Computed values

crystal, space group, case, functional, remark, result
La4Sb3Bi, I4/mmm, "Te substituting for Sb (site 2 of 2), 1 in 12", DFT-r2SCAN, -, ΔE_sub -1.10 eV
LaScNi2Ga2(10-10) surface, "P-3m1, #164", 14.7 Å slab, DFT-r2SCAN, "doubtful: the cells may differ in a second way, such as a distortion that only some of them made, so their differences needn't come from the stated change", surface energy per unit area 1.58 J m⁻²
ReSeTe, F-43m, "(001) surface, 5.1 Å film", HSE03+SOC, -, calculated band gap 0.00 eV
Sc3NiZn2, Cmmm, "(010) surface, 13.7 Å film", DFT-HSE06, doubtful, density of states within about 0.2 eV of the Fermi energy 0.472 states/eV per atom
CaTlTeI, "R3m, #160", "ultrathin sheet, thickness of 3 layers", rVV10, -, cleavage energy 0.65 J m⁻²
ordered Sn0.25Ge0.1875Si0.5625, "Pm, #6", "aluminum-on-tin substitution (next to 2 Si and 2 Sn), sublattice concentration 1/8", DFT (LDA), doubtful: it includes the strain energy of another functional's geometry, ΔE_sub 0.08 eV
LaRu, "P63/mmc, #194", -, PET-MAD-S 1.6 (machine-learned potential), -, bulk modulus K 78 GPa
CsLaPbF6, "P3, #143", "neutral lanthanum self-interstitial, 27-atom simulation cell, with respect to the elemental phases", r2SCAN+rVV10, -, ΔE_f -0.62 eV
PtPdTe2Se2, "Pc, #7", "phosphorus-on-tellurium substitution (next to 1 Pd, 2 Pt and 1 Se), sublattice concentration 1/8", DFT-HSE06, -, calculated gap between the highest occupied and lowest unoccupied levels 0.000 eV
PrNi4Cd, "F-43m, #216", "gallium-on-cadmium substitution, sublattice concentration 1/4", BEEF-vdW, -, density of states within about 0.4 eV of the Fermi energy 2.754 states/eV per atom; total spin moment m_s of the cell 0.003 μ_B; largest local spin magnetic moment μ_spin 0.001 μ_B
Au2Cu, "Pnma, #62", -, DFT-PBEsol, -, density of states within about 0.4 eV of the Fermi energy 0.312 states/eV per atom
HfPdCuGa, F-43m, -, DFT-r2SCAN, -, V/N 15.4 Å^3/atom
K2Sn3Te5, C2/m, "(100) surface, 6.8 Å film", DFT-HSE06, -, average nearest-neighbour interatomic distance 3.026 Å; film thickness t from the outermost nuclear positions 4.862 Å; smallest interatomic separation 2.844 Å
Sc3RhNi2(110) surface, "P4/mmm, #123", 8.9 Å slab, DFT (LDA), doubtful: it includes the strain energy of another functional's geometry, surface energy per unit area 1.78 J m⁻²
Cu3Au-type Mn3Ge, -, "copper-on-germanium substitution, sublattice concentration 1/8", DFT-r2SCAN, -, density of states within about 0.4 eV of the Fermi energy 0.774 states/eV per atom; spin polarization around the Fermi energy -42.71 %; total spin moment m_s of the cell 77.93 μ_B; largest local spin magnetic moment μ_spin 3.363 μ_B
SrPdMnGe2(100) surface, "I-4m2, #119", 8.5 Å slab, DFT-HSE06, -, workfunction 3.86 eV